Simulation summary

CO adsorbed on the Ir (100) facet; optB88-vdW//rev-vdW-DF2 (remark: the same calculation in rev-vdW-DF2 missed its lab check); adsorption energy E_ads (negative = bound) -2.20 eV; E_f [CH₄(g)/H₂O(g)/H₂(g) reference] 0.43 eV
4H-SiC (space group P6₃mc, hexagonal), defect pair of a Si antisite on the C site and F in an interstitial position, at the h site of C, total magnetic moment 0 μ_B for q = +1 and 1 μ_B for q = 0, metastable configuration for q = +1; DD-r²SCAN + one-dimensional multiphonon theory with HSE06 coupling (remark: one charge is never the lowest (negative U); the carrier changes its orbital on the way; one vibration describes it poorly; from an extrapolated curve; other routes probably dominate; such values missed their lab check badly, and real capture can be far faster); direct nonradiative multiphonon electron capture cross section at T = 300 K, initial charge state +1 1.8e-14 cm²